Simulation summary

formula & case & functional & result \\
\hline
intermediate of the gas-phase ligand exchange Ti(CH3CH(CH3)O)4 + BH3 → TiH(CH3CH(CH3)O)3 + BH2OCH(CH3)2 & singlet spin state, old bonds retained alongside the new & ωB97X-D3(BJ) & distance between the B and O atoms that become bonded in the reaction 1.55 Å; Mayer bond index of the B-O bond that the reaction creates 0.60 \\
reactant complex of the gas-phase ligand exchange Ru(acac)2(CO)2 + BH3 → RuH(acac)(CO)2 + BH2OC(CH3)(CHC(CH3)(O)) & singlet; acac: acetylacetonate & ωB97X-D3(BJ) & distance between the B and O atoms that become bonded in the reaction 1.64 Å; Mayer bond index of the B-O bond that the reaction creates 0.47 \\
product complex of the gas-phase ligand exchange Rh(acac)(cod) + BCl3 → Rh(cod)Cl + BCl2OC(CH3)(CHC(CH3)(O)) & singlet; acac: acetylacetonate, cod: 1,5-cyclooctadiene & ωB97X-D3(BJ) & distance between the B and O atoms that become bonded in the reaction 1.47 Å; Mayer bond index of the B-O bond that the reaction creates 1.93 \\
second transition state in the aqueous cleavage of the B-O bond of B(OH)2-OSi(OH)3 (a cluster model of borosilicate glass) by HF & 4 further explicit waters, etchant at 1 mol/L, associative path; at this point: H transfer & B3LYP-D4/C-PCM & d(B–O) for the bond to the leaving group 1.549 Å; absolute value of the imaginary frequency 522 cm^-1 \\